DFT results

When rhombohedral ordered Sn<sub>0.25</sub>Ge<sub>0.75</sub> (space group No. 160) is calculated with DFT-r2SCAN, the lattice constant a is 4.179 Å and the lattice constant c is 20.50 Å.
When a nitrogen substitutional on carbon in tetragonal Li<sub>2</sub>Fe<sub>2</sub>CS (space group No. 99) (1 out of 4) is calculated with DFT-PBEsol, the lattice constant a is 3.493 Å, the lattice constant c is 5.363 Å, the mean distance from the doped site to its 4 nearest neighbours is 1.918 Å and the change in volume per atom is -0.787 %.
When a carbon substitutional on nitrogen in rhombohedral ordered Sc<sub>0.5</sub>Ga<sub>0.5</sub>N (space group No. 166) (1 out of 14) is calculated with DFT-PBE, the lattice constant a is 3.159 Å, the lattice constant c is 14.92 Å, the mean distance from the doped site to its 6 nearest neighbours is 2.209 Å and the change in volume per atom is 0.906 %.
We ran r2SCAN+D3(BJ) on a tin substitutional on titanium in monoclinic ZrTiSe<sub>3</sub>Te (space group No. 6) (1 out of 4) and found that its lattice constant a is 6.326 Å, its lattice constant b is 3.753 Å, its lattice constant c is 6.519 Å, its mean distance from the doped site to its 6 nearest neighbours is 2.759 Å and its change in volume per atom is 2.793 %.
We ran DFT-PBEsol on orthorhombic InAl<sub>5</sub>Sb<sub>6</sub> (space group No. 21) and found that its lattice constant a is 6.225 Å, its lattice constant b is 18.66 Å and its lattice constant c is 6.225 Å.
We ran DFT-r2SCAN on trigonal In<sub>6</sub>SbAs<sub>2</sub>P<sub>3</sub> (space group No. 157) and found that its lattice constant a is 7.429 Å and its lattice constant c is 7.054 Å.
When Hf2ZrMoC4 (space group C2/m) is calculated with DFT-PBE, the lattice constant a is 10.76 Å, the lattice constant b is 3.239 Å, the lattice constant c is 5.604 Å, the density is 10.22 g/cm³, the mean distance to the nearest neighbour is 2.262 Å and the β of the conventional cell is 100.0 °.
When orthorhombic Mg<sub>3</sub>Cd<sub>2</sub>Zn<sub>3</sub>S<sub>8</sub> (space group No. 35) is calculated with DFT-r2SCAN, the lattice constant a is 7.923 Å, the lattice constant b is 7.924 Å, the lattice constant c is 11.24 Å, the density is 3.531 g/cm³, the mean distance to the nearest neighbour is 2.402 Å and the mean distance from Zn to its 4 nearest neighbours is 2.356 Å.